DFT results

[DFT (PBEsol)] lithium orthoantimonate (#139), (001) in-plane biaxial strain of +2.4%, no out-of-plane cell relaxation: lowest q = 0 optical phonon frequency ν_opt (minus sign if imaginary) = -95.15 cm-1, average high-frequency dielectric constant = 4.249, long-wavelength refractive index n∞ averaged over polarisation directions = 2.061, extraordinary minus ordinary refractive index = -0.076
[PET-MAD-S 1.6 (machine-learned potential)] CuGaAsBr (#24): lowest q = 0 optical phonon frequency ν_opt (minus sign if imaginary) = 49.09 cm-1
[DFT (PBEsol)] hcp copper (#194): lowest q = 0 optical phonon frequency ν_opt (minus sign if imaginary) = 112.2 cm-1
[DFT-LDA] vacancy-ordered double perovskite cesium hexachlorostannate: lowest q = 0 optical phonon frequency ν_opt (minus sign if imaginary) = 59.97 cm-1
[DFT (PBEsol)] SnSi₄C₅ (#44), under biaxial strain of +1% in the (001) plane: lowest q = 0 optical phonon frequency ν_opt (minus sign if imaginary) = 153.5 cm-1
[MACE-MPA-0+D3(BJ) (machine-learned potential)] Li₂PdH₄ (#139): lowest q = 0 optical phonon frequency ν_opt (minus sign if imaginary) = 266.9 cm-1
[PBE+D3(BJ)] Ge₂CO₂ (#119): lowest q = 0 optical phonon frequency ν_opt (minus sign if imaginary) = 161.6 cm-1, average high-frequency dielectric constant = 5.026
[PBE+D3(BJ)] β-tin nitride (#176): lowest q = 0 optical phonon frequency ν_opt (minus sign if imaginary) = -63.20 cm-1
[revPBE] WSSe, sheet: lowest q = 0 optical phonon frequency ν_opt (minus sign if imaginary) = 195.2 cm-1
[PET-OMAD-S (machine-learned potential)] In₄AlN₅ (#160): lowest q = 0 optical phonon frequency ν_opt (minus sign if imaginary) = 52.76 cm-1
[DFT (PBEsol)] 4H-silver (#194): lowest q = 0 optical phonon frequency ν_opt (minus sign if imaginary) = 52.54 cm-1
[DFT (PBE)] InAl₂Sb₃ (#156), +1.5% axial strain in the [1-100] direction: lowest q = 0 optical phonon frequency ν_opt (minus sign if imaginary) = 36.53 cm-1
[DFT (PBE)] HfSe₂O₆ (#14): lowest q = 0 optical phonon frequency ν_opt (minus sign if imaginary) = 25.39 cm-1
[DFT (PBEsol)] CsKMgTe₂ (#115): lowest q = 0 optical phonon frequency ν_opt (minus sign if imaginary) = 51.95 cm-1, average high-frequency dielectric constant = 4.949, long-wavelength refractive index n∞ averaged over polarisation directions = 2.225
[DFT-LDA] rhombohedral perovskite barium titanate (remark: doubtful): lowest q = 0 optical phonon frequency ν_opt (minus sign if imaginary) = 173.4 cm-1, extraordinary minus ordinary refractive index = -0.066 [experiment: BaTiO3 (P4mm): size of the birefringence 0.064 (single crystal, at 600 nm)]
[SevenNet-l3i5 (machine-learned potential)] Hf₂CN (#166): lowest q = 0 optical phonon frequency ν_opt (minus sign if imaginary) = 104.7 cm-1
[MACE-MPA-0 (machine-learned potential)] FePtNi2 (P2/m): lowest q = 0 optical phonon frequency ν_opt (minus sign if imaginary) = 84.82 cm-1
[vdW-DF] anatase hafnium oxide (#141), (001) in-plane biaxial strain of +1%, no out-of-plane cell relaxation: lowest q = 0 optical phonon frequency ν_opt (minus sign if imaginary) = 106.4 cm-1
[PET-OMAD-S+D3(BJ) (machine-learned potential)] SnPtSe₄, free-standing 2D crystal: lowest q = 0 optical phonon frequency ν_opt (minus sign if imaginary) = 74.38 cm-1
[DFT (PBEsol)] Mg₃BiPAs₂ (#187), under an applied pressure of 0.5 GPa: lowest q = 0 optical phonon frequency ν_opt (minus sign if imaginary) = -28.15 cm-1
[DFT (PBEsol)] Ga2AlAs3 (Imm2), +1% biaxial strain in the (001) plane: lowest q = 0 optical phonon frequency ν_opt (minus sign if imaginary) = 74.56 cm-1
[DFT (PBE)] InGaSeTe (#46): lowest q = 0 optical phonon frequency ν_opt (minus sign if imaginary) = -33.64 cm-1
[DFT (PBEsol)] SnGeSi₂O₈ (#10): lowest q = 0 optical phonon frequency ν_opt (minus sign if imaginary) = 151.3 cm-1
[PET-MAD-S 1.6 (machine-learned potential)] BiSbSe₃, free-standing 2D crystal, isotropic in-plane strain of +1%: lowest q = 0 optical phonon frequency ν_opt (minus sign if imaginary) = 40.08 cm-1